Simulation summary

Task: estimate the r²SCAN result for tetragonal Bi3Rh4MgSr2 (space group #115).
Answer: avg. Bader vol. (Sr) 19.3 Å³, avg. Bader vol. (Mg) 7.0 Å³, avg. Bader vol. (Rh) 25.6 Å³ and avg. Bader vol. (Bi) 27.2 Å³

Task: estimate the r²SCAN result for trigonal Cd2MgO3 (space group #164).
Answer: avg. Bader vol. (Mg) 4.8 Å³, avg. Bader vol. (Cd) 13.5 Å³ and avg. Bader vol. (O) 13.0 Å³